Computed values

Q: What does rev-vdW-DF2 give for SiMe4 adsorbed on bare Al(111) (associative (non-dissociative) adsorption at 0.91 nm⁻²) (remark: the same calculation in r2SCAN+rVV10 missed its lab check)?
A: The E<sub>ads</sub> (negative for stable adsorption) is -0.35 eV.

Task: estimate the r²SCAN+rVV10 result for an antiparallel bilayer of H-WTe2 on PtS2 midway between AbC AcA and AbC BaB stacking (atomic planes listed from the bottom, A/B/C for anions, layers strained to share one in-plane unit cell) (remark: not checked against measurements).
Answer: energy relative to AbC AcA stacking 30.76 meV per unit cell, d<sub>int</sub> (distance between the layers' facing atomic planes) 3.362 Å and ΔV (top vacuum − bottom vacuum) 277.9 mV

Q: What does DD-r²SCAN give for O on N's site next to a vacancy of N in beta-Si3N4 (P63/m) (on the N site with 3 Si neighbours at a mean 1.73 Å and the N site with 3 Si neighbours at a mean 1.74 Å, net spin 0 μB at charge -2 and 1 μB at charge -3) (remark: such values missed their lab check)?
A: The emission bandwidth at 0 K for hole capture by a center of charge -3 is 0.58 eV.

Q: What does DD-PBE0 on HSE06 geometries give for Si on Al's site next to Si on Al's site in theta-Al2O3 (C2/m) (charge -1, spin 1/2, on the Al site with 4 O at a mean 1.77 Å and the Al site with 6 O at a mean 1.93 Å, about Cs symmetry, nucleus: Si with 3 O at 1.62 to 1.66 Å and 1 Si at 2.23 Å, part of the defect, 2.23 Å from the atom with the most spin) (remark: this charge is never the stable one; the isotropic part lacks core polarization)?
A: The A<sub>iso</sub>(²⁹Si) is -184 MHz and the anisotropic ²⁹Si hyperfine constant b (A∥ = a + 2b) is -8.20 MHz.

Task: estimate the LAK on r²SCAN geometries result for an O atom (bonded to 2 In and 2 Ga at 1.91 to 2.30 Å) in amorphous indium-gallium oxide (2:1 In:Ga) (defect-free, melt-quenched sample 8) (remark: such values missed their lab check; a learned potential made the glass).
Answer: oxygen-17 quadrupolar coupling C_Q 3.17 MHz

Q: What does r2SCAN give for an NbOI2-type monolayer of NbOI2 (at -1% biaxial strain, uniform polarization reversal at fixed lattice) (remark: not checked against measurements)?
A: The switching barrier is 5.59 meV per 8-atom cell.

Q: What does HISS give for a Ga vacancy near the interface of pseudomorphic Al0.25Ga0.75N on GaN(0001) (1.6 Å into the Al0.25Ga0.75N from interface 1, the Ga face, (0001), of GaN against Al0.25Ga0.75N, at a site bonded to 4 N) (remark: one site in one model; a metastable level in HSE06; the defect moves or rebonds away from this site; a broken-symmetry spin state; the same calculation in HSE06 missed its lab check)?
A: The E(+2/+1) − E<sub>V</sub>, with E<sub>V</sub> of GaN is 0.56 eV.

Task: estimate the r²SCAN on HSE06 geometries result for Ag on Si's site in 3C-SiC (F-43m) (3C polytype, charge -1, spin 1, about C3v symmetry, nucleus: C with 3 Si at 1.82 to 1.84 Å and 1 Ag at 2.15 Å, with the most spin, mean of 3 alike).
Answer: atomic spin population (Voronoi partitioning) 0.365 electrons